DFT results

| formula | space group | case | functional | remark | result | lab value |
|---|---|---|---|---|---|---|
| anatase-type SnO2 | - | - | DFT (r2SCAN) | - | lowest zone-centre optic mode frequency (negative when imaginary) 153.2 cm-1; orientationally averaged electronic relative permittivity εr,∞ 3.773; directionally averaged long-wavelength refractive index 1.942 | SnO2 (P42/mnm): electronic permittivity 4.1 (approximate value), refractive index 2.1 |
| MgZnSe2 | P3m1 | -0.5% uniaxial strain along [1-100] | DFT (PBE) | - | lowest zone-centre optic mode frequency (negative when imaginary) 52.53 cm-1; orientationally averaged electronic relative permittivity εr,∞ 5.865; directionally averaged long-wavelength refractive index 2.422 | - |
| rock-salt ScN | Fm-3m | -1.2% uniaxial strain along [110] | PET-MAD-S 1.6 (machine-learned potential) | - | lowest zone-centre optic mode frequency (negative when imaginary) 357.6 cm-1 | - |
| SnAgCoMn | No. 216 | - | DFT-LDA | - | lowest zone-centre optic mode frequency (negative when imaginary) 111.4 cm-1 | - |
| NiTaSi | No. 216 | - | DFT (r2SCAN) | - | lowest zone-centre optic mode frequency (negative when imaginary) 237.5 cm-1 | - |
| TiRu2Al | P4/mmm | - | DFT-LDA | - | lowest zone-centre optic mode frequency (negative when imaginary) 159.8 cm-1 | - |
| CdGe2Te3 | No. 164 | - | SevenNet-l3i5 (machine-learned potential) | - | lowest zone-centre optic mode frequency (negative when imaginary) -58.36 cm-1 | - |
| L12 Au3Pd | No. 221 | - | DFT (PBEsol) | - | lowest zone-centre optic mode frequency (negative when imaginary) 96.25 cm-1 | - |
| SnTiTe4 | No. 10 | - | r²SCAN+D3(BJ)-ATM | - | lowest zone-centre optic mode frequency (negative when imaginary) 43.62 cm-1 | - |
| NbF5 | No. 87 | - | PBE+D3(BJ) | - | lowest zone-centre optic mode frequency (negative when imaginary) -124.3 cm-1; orientationally averaged electronic relative permittivity εr,∞ 2.359; directionally averaged long-wavelength refractive index 1.536; birefringence Δn (ne − no) 0.001 | - |
| BiScCaTe2Se2 | No. 10 | - | DFT (PBEsol) | - | lowest zone-centre optic mode frequency (negative when imaginary) 46.91 cm-1 | - |
| Hf2ZrO6 | No. 21 | - | MACE-MPA-0 (machine-learned potential) | - | lowest zone-centre optic mode frequency (negative when imaginary) -35.04 cm-1 | - |
| RbCaBr3 | Pm-3m | - | SevenNet-0 (machine-learned potential) | - | lowest zone-centre optic mode frequency (negative when imaginary) 23.47 cm-1 | - |
| Co2IrTa | No. 123 | +2.25% [110]/[001] shear strain | DFT (PBE) | - | lowest zone-centre optic mode frequency (negative when imaginary) 122.1 cm-1 | - |
| SrZrO2Te | P4/mmm | - | DFT (PBE) | - | lowest zone-centre optic mode frequency (negative when imaginary) -194.7 cm-1 | - |
| wurtzite AlSb | - | (10-10)-plane biaxial strain: -2.25% | DFT (r2SCAN) | - | lowest zone-centre optic mode frequency (negative when imaginary) 44.46 cm-1 | - |
| YAlO3 | R-3c | +1.5% biaxial strain in the (0001) plane | SevenNet-0+D3(BJ) (machine-learned potential) | - | lowest zone-centre optic mode frequency (negative when imaginary) 20.42 cm-1 | - |
| AuPt | No. 123 | (110)-plane biaxial strain: +1% | PET-OMAD-S (machine-learned potential) | - | lowest zone-centre optic mode frequency (negative when imaginary) 96.93 cm-1 | - |
| ordered Si0.5Ge0.25Sn0.25 | No. 115 | (001)-plane biaxial strain: -2% | DFT (PBEsol) | - | lowest zone-centre optic mode frequency (negative when imaginary) 66.27 cm-1 | - |
| pyrite-type MgTe2 | - | (111)-plane biaxial strain: +1.5% | PET-OMat-S+D3(BJ) (machine-learned potential) | - | lowest zone-centre optic mode frequency (negative when imaginary) 56.50 cm-1 | - |
| LiInO | No. 123 | - | PET-OMAD-S (machine-learned potential) | - | lowest zone-centre optic mode frequency (negative when imaginary) 139.4 cm-1 | - |
| CuInSe2 | P-4m2 | - | DFT (r2SCAN) | doubtful | lowest zone-centre optic mode frequency (negative when imaginary) 39.37 cm-1 | - |
| ordered GaTe0.25Se0.75 | No. 156 | uniaxially strained by -2.4% along [11-20] | PBE+D3(BJ) | - | lowest zone-centre optic mode frequency (negative when imaginary) 18.07 cm-1 | - |
| CsCl-type FeCo | - | uniaxially strained by -3% along [110] | DFT (r2SCAN) | - | lowest zone-centre optic mode frequency (negative when imaginary) 268.4 cm-1 | - |